Crystal  Space group  Case  Method  Remark  Result  lab value
BiSbTe₃  -  nanosheet  PBE+D3(BJ)  doubtful  valence band maximum below the vacuum level 3.9 eV  -
tetragonal NiPdFeMn(110) slab  P4mm  7.6 Å film  SevenNet-0 (machine-learned potential)  -  surface energy per unit area 1.2 J/m^2  -
tetragonal ordered Ge₀.₅Si₀.₅O₂(110) slab  I4₁md  8.7 Å film  DFT (PBE)  -  average distance from each atom to its closest neighbor 1.778 Å; slab thickness d between the centres of the outermost atoms 8.452 Å; shortest interatomic distance 1.714 Å  -
Nb  Im-3m  (001) surface, 21.5 Å film  revPBE  -  workfunction 3.4 eV  work function 4.02 eV (bcc, single crystal, (001) face)
trigonal ordered SnS₁.₅Se₀.₅  P3m1  P-on-Se substitution (P_Se) (site 2 of 2), 16.7% P  r2SCAN+D3(BJ)  doubtful: the moment doesn't fit the electron count, so bands are partly filled on this k-mesh  net spin magnetisation per cell 0.750 Bohr magnetons; largest local magnetic moment (spin contribution) 0.139 Bohr magnetons  -
InAlNSb  P3m1  -  DFT (PBE)  -  unit-cell edge length a 3.941 Å; c lattice constant 6.617 Å  -
monoclinic ordered Ta₀.₅Nb₀.₅WSe₁.₅S₂.₅  Pm  -  r2SCAN+D3(BJ)  -  mean density of states in a window of roughly ±0.4 eV centred on EF 0.325 states/eV per atom; mixing enthalpy with respect to Pmm2 TaNbW₂Se₈ and Pmm2 TaNbW₂S₈ -3.214 meV/atom  -
orthorhombic GaAl₂P₂As  Imm2  -  PET-OMat-S (machine-learned potential)  -  volume per atom 22 Å3/atom  -
cubic SnBaO₃  Pm3̄m  neutral vacancy on the Sn sublattice (V_Sn), 40-atom cell, from the pure elements  DFT (PBE)  -  formation enthalpy 9.7 eV  -
Zr2AlAsTe2  P-4m2  Ga substituting for Al, 1 in 4  rSCAN  -  mean density of states in a window of roughly ±0.4 eV centred on EF 0.200 states/eV per atom  -
PtSnSe₄  -  nanosheet  GLLB-SC  -  effective mass of electrons 0.48 m_e  -
cubic InN  -  neutral vacancy on the In sublattice (V_In), 32-atom cell  DFT (PBEsol)  -  net spin magnetisation per cell 3.073 Bohr magnetons; largest local magnetic moment (spin contribution) 0.496 Bohr magnetons  -
BiAl3O6  R3  Ge substituting for Bi, 1 in 4  PBE+D3(BJ)  doubtful: it includes the strain energy of another functional's geometry  substitution energy 0.5 eV  -
orthorhombic CuCoSi₂(100) slab  Pmn2₁  3.4 Å film  DFT (PBE)  -  calculated energy band gap 0.0 eV  -
MgSiAs₂  -  (112̄0)-oriented film, about 10 Å thick (on the ordered crystal's own axes), with Bi for the outermost As  DFT (LDA)  -  conduction band minimum below the vacuum level 4.4 eV  -
cubic Pd₃Cu  Pm3̄m  -  PET-OMat-S (machine-learned potential)  -  volume per atom 15 Å3/atom  -
orthorhombic WGeSi(100) slab  Cmmm  4.7 Å film  DFT (PBE)  -  mean density of states in a window of roughly ±0.2 eV centred on EF 0.692 states/eV per atom  -
Sb2Se3  Pnma  sheet, 1 layer  r2SCAN+D3(BJ)-ATM  -  calculated minimum direct band gap 1.092 eV  bulk Sb2Se3 (orthorhombic, Pnma): smallest direct gap 1.17 eV (298 K)
rhombohedral AlInCTe  R3m  -  MACE-MPA-0 (machine-learned potential)  doubtful: it relaxed to a cell whose proportions differ from the given one's by over 8%  lowest optical phonon frequency at Γ (imaginary shown as negative) 65.27 cm-1  -
monoclinic ZrO2  P21/c  (001) surface, 5.2 Å film  DFT (PBE)  -  conduction band minimum below the vacuum level 3.1 eV  ZrO2 (phase not stated): electron affinity 2.4 eV
Ti2SiGe  P-6m2  -  DFT (PBEsol)  -  compression modulus 117 GPa  -
beta-AlCo(110) slab  -  6.0 Å film  vdW-DF-cx  doubtful: it includes the strain energy of another functional's geometry  surface energy per unit area 2.6 J/m^2  -
defect chalcopyrite Ga₂CdTe₄  -  -  DFT (LDA)  -  highest Γ-point phonon frequency of the simulation cell 220.8 cm-1  -
trigonal In₃P₂As  P3̄m1  -  LAK  doubtful: it includes the strain energy of another functional's geometry  E_f -0.1 eV atom⁻¹  -